Calculated properties

DFT-PBEsol gives the band of the antisymmetric deformation of CH3 bonded to C (mixed with the scissor of CH2 bonded to C and N; 13 modes per cell) at the reacting site after the step O-H* + Hf(NEt2)4 → O-Hf(NEt2)3* + HNEt2 on α-cristobalite SiO₂(101) with a single-silanol density of 4.9 nm⁻² (in-plane cell area of 1.6 nm²) (remark: such values missed their lab check in r2SCAN+rVV10; the product may have lower forms) a harmonic wavenumber (intensity-weighted mean) of 1413 cm-1.